Computed values

Task: estimate the r²SCAN result for a Nb2CP(10-10) slab (space group P63/mmc, #194) (terminated by P (out of Nb2P), with 2 Nb (out of Nb2P) and 2 C beneath).
Answer: E_surf 1.91 J/m²

Q: What does r2SCAN with HSE06 band edges give for a substitutional gallium impurity at the beryllium site in SrBe3O4 (space group P-62c, #190) (4f (1/3, 2/3, z) with z = 0.57)?
A: The (+/-) level relative to the valence band maximum is 4.40 eV and the (+/-) level's depth below the conduction band minimum is 1.32 eV.